DFT results

| crystal | symmetry | method | convex hull distance ΔE_hull [meV atom⁻¹] | theoretical density [g/cm^3] |
|---|---|---|---|---|
| triclinic CaCrO3 | P-1, no. 2 | r2SCAN+U | 56 | 4.44 |